Computed values

When W3ZrS6Te2 [No. 44] (-1% [001] uniaxial strain) is calculated with r2SCAN+rVV10, the density of electronic states g(E) within roughly 0.4 eV on either side of the Fermi level is 0.380 states/eV per atom.
We ran AM05 on intermetallic Ti6VAl5 [No. 10] and found that its density of electronic states g(E) within roughly 0.4 eV on either side of the Fermi level is 0.951 states/eV per atom.
We ran r2SCAN on Chevrel-phase NpMo6Se8 ((0001) plane strained biaxially by +1.5%) and found that its density of electronic states g(E) within roughly 0.4 eV on either side of the Fermi level is 0.419 states/eV per atom, its spin polarization near the Fermi level is 23.39 % and its maximum site-projected spin moment is 3.663 μ_B.
When ZrTaNi4Te6 [Pm] is calculated with OFR2, the density of electronic states g(E) within roughly 0.4 eV on either side of the Fermi level is 0.729 states/eV per atom.
We ran r2SCAN on titanium lead nitride (Ti4PbN2) [No. 63] (using the Ti4GeN2 cell parameters) and found that its density of electronic states g(E) within roughly 0.4 eV on either side of the Fermi level is 0.441 states/eV per atom.
We ran r2SCAN on Ce2MnIr2 [C2/m] and found that its density of electronic states g(E) within roughly 0.4 eV on either side of the Fermi level is 1.504 states/eV per atom, its spin polarization near the Fermi level is 41.05 % and its maximum site-projected spin moment is 3.697 μ_B.
We ran PBEsol on ordered Ge2.5Si2.5C [No. 8] and found that its density of electronic states g(E) within roughly 0.4 eV on either side of the Fermi level is 0.180 states/eV per atom.
When ordered NbSn1.5Ge0.5 [No. 43] is calculated with BEEF-vdW, the density of electronic states g(E) within roughly 0.4 eV on either side of the Fermi level is 0.533 states/eV per atom.
We ran TM on bismuth (Bi) [No. 62] and found that its density of electronic states g(E) within roughly 0.4 eV on either side of the Fermi level is 0.488 states/eV per atom.
We ran optB86b-vdW on Ta3Nb2CrC6 [P3m1] (-3% uniaxial strain along [1-100]) and found that its density of electronic states g(E) within roughly 0.4 eV on either side of the Fermi level is 0.405 states/eV per atom, its spin polarization near the Fermi level is 15.72 % and its maximum site-projected spin moment is 1.649 μ_B.
When Pt3ZrTeSe7 [No. 156] (-3% [11-20] uniaxial strain) is calculated with GFN1-xTB (tight binding), the density of electronic states g(E) within roughly 0.4 eV on either side of the Fermi level is 0.484 states/eV per atom.
When Ga3B5N6Sb2 [No. 6] (at p = 7.5 GPa) is calculated with LDA, the density of electronic states g(E) within roughly 0.4 eV on either side of the Fermi level is 0.134 states/eV per atom.
When intermetallic RuAu7 [No. 139] is calculated with HSE06, the density of electronic states g(E) within roughly 0.4 eV on either side of the Fermi level is 0.386 states/eV per atom and the maximum site-projected spin moment is 2.055 μ_B.
When Ru3CoCu6Al2 [Cm] (+1.5% uniaxial strain along [010]) is calculated with PBEsol, the density of electronic states g(E) within roughly 0.4 eV on either side of the Fermi level is 0.706 states/eV per atom, the spin polarization near the Fermi level is -21.25 %, the maximum site-projected spin moment is 1.586 μ_B, the E(ε) − E(0) is 0.592 meV per atom and the uniaxial stress (+ tensile, − compressive) is 1.209 GPa.
When CoPtNi2Si4 [I4mm] (I4mm order with 20% unlike pairs) is calculated with SG4, the density of electronic states g(E) within roughly 0.4 eV on either side of the Fermi level is 0.373 states/eV per atom and the energy per atom referenced to the I4mm-ordered phase with 100% unlike pairs is 2.105 meV per atom.
When barium palladium rhodium germanide (BaPdRhGe2) [No. 22] (F222-type ordering) is calculated with r2SCAN, the density of electronic states g(E) within roughly 0.4 eV on either side of the Fermi level is 0.519 states/eV per atom and the energy relative to the I-4m2 ordering is -10.28 meV per atom.
We ran r2SCAN+D4 on Au6Si2O7 [No. 13] and found that its density of electronic states g(E) within roughly 0.4 eV on either side of the Fermi level is 0.179 states/eV per atom.
We ran r2SCAN+D3(BJ) on NbMo3Se6Te2 [No. 156] (remark: doubtful: the average over energy may be far from the value at the Fermi level itself, and can even change the other way) and found that its density of electronic states g(E) within roughly 0.4 eV on either side of the Fermi level is 0.251 states/eV per atom.
When manganese germanide (MnGe2) [No. 123] (spin-restricted) is calculated with LDA, the density of electronic states g(E) within roughly 0.4 eV on either side of the Fermi level is 0.786 states/eV per atom and the energy referenced to the solution from a ferromagnetic initial guess is 3.57 meV per Mn atom.
We ran PBEsol on intermetallic MnFe2Al4 [No. 166] (at p = 15 GPa) (remark: doubtful) and found that its density of electronic states g(E) within roughly 0.4 eV on either side of the Fermi level is 0.436 states/eV per atom and its maximum site-projected spin moment is 2.646 μ_B.
When intermetallic Fe3Mn2Pt4Au3 [No. 10] (using the Fe3Mn2Pt4Ni3 cell parameters) is calculated with PBEsol, the density of electronic states g(E) within roughly 0.4 eV on either side of the Fermi level is 0.942 states/eV per atom, the spin polarization near the Fermi level is -10.85 % and the maximum site-projected spin moment is 2.948 μ_B.
We ran r2SCAN+rVV10 on ordered W0.75Mo0.25SeTe [No. 6] and found that its density of electronic states g(E) within roughly 0.4 eV on either side of the Fermi level is 0.247 states/eV per atom.
We ran LDA on ordered ScCo2Sn0.5Ge0.5 [No. 129] (using the Sc2Ir4SnGe cell parameters) and found that its density of electronic states g(E) within roughly 0.4 eV on either side of the Fermi level is 0.943 states/eV per atom.
When intermetallic Ta6W5Nb [No. 71] ((001) plane strained biaxially by -1.5%) is calculated with vdW-DF, the density of electronic states g(E) within roughly 0.4 eV on either side of the Fermi level is 0.830 states/eV per atom.